{"compound": "TiSi₂", "space_group": "Fddd, orthorhombic", "system": "V_Ti-V_Si divacancy, a < b < c axis setting", "method": "r²SCAN + transition-state theory with r²SCAN vibrations", "remark": "this method missed its lab check on diffusion in compounds; a lower path may exist", "log10 of the defect's own diffusion coefficient in cm²/s at 300 °C (along a)": -16.5}
{"compound": "the Rh adatom on Si-terminated B20 RhSi(110)", "system": "ideal cut, lowest-energy termination", "method": "PBEsol + transition-state theory with r²SCAN vibrations", "remark": "the same calculation in r2SCAN missed its lab check on pure metals' adatoms", "log10 of the defect's own diffusion coefficient in cm²/s at 300 °C (along [001])": -8.2, "log10 of the surface mass-transport diffusivity δD in cm³/s at 100 °C (along [001], stoichiometric crystal)": -37.0, "log10 of the surface mass-transport diffusivity δD in cm³/s at 300 °C (along [001], stoichiometric crystal)": -27.8, "log10 of the surface mass-transport diffusivity δD in cm³/s at 400 °C (along [001], stoichiometric crystal)": -25.3}
{"compound": "Ni₂Al₃", "space_group": "P3̄m1, trigonal", "system": "complex of one Ni atom on an Al site and one Al vacancy", "method": "RPBE + transition-state theory with r²SCAN vibrations", "remark": "the same calculation in r2SCAN missed its lab check on diffusion in compounds; its lowest form is Ni vacancy plus 2 × Ni on Al's site; a lower path may exist", "log10 of the defect's own diffusion coefficient in cm²/s at 300 °C (along c)": -13.8}
{"compound": "Ru₂Al₃", "space_group": "I4/mmm, tetragonal", "system": "aluminum interstitial (Alᵢ)", "method": "r²SCAN + transition-state theory with r²SCAN vibrations", "remark": "this method missed its lab check on diffusion in compounds; a lower path may exist; uses lower magnetic states in which it wasn't relaxed", "log10 of the defect's own diffusion coefficient in cm²/s at 300 °C (along c)": -18.6}
{"compound": "IrSi", "space_group": "Pnma", "system": "interstitial Ir", "method": "PBEsol + transition-state theory with r²SCAN vibrations", "remark": "the same calculation in r2SCAN missed its lab check on diffusion in compounds; the perfect crystal would probably distort at 0 K; a lower path may exist; the crystal distorts easily, so it may depend on the cell", "log10 of the defect's own diffusion coefficient in cm²/s at 300 °C (along c)": -20.1}
{"compound": "Si adatom on Rh-terminated Pnma Rh2Si(100)", "system": "bulk-truncated surface, most stable termination", "method": "RPBE + transition-state theory with r²SCAN vibrations", "remark": "the same calculation in r2SCAN missed its lab check on pure metals' adatoms", "log10 of the defect's own diffusion coefficient in cm²/s at 300 °C (across [010])": -10.9, "log10 of the surface mass-transport diffusivity δD in cm³/s at 100 °C (across [010], stoichiometric crystal)": -42.4, "log10 of the surface mass-transport diffusivity δD in cm³/s at 300 °C (across [010], stoichiometric crystal)": -30.6, "log10 of the surface mass-transport diffusivity δD in cm³/s at 400 °C (across [010], stoichiometric crystal)": -27.4}